Calculated properties

grain-boundary Si in fcc Al, S11 (332)[1-10] symmetric tilt boundary, solute coverage of one atom per 1.12 nm²; RPBE (remark: the same calculation in r2SCAN missed its lab check); segregation energy from a substitutional site in bulk Al (negative if bound) (most stable site) -0.24 eV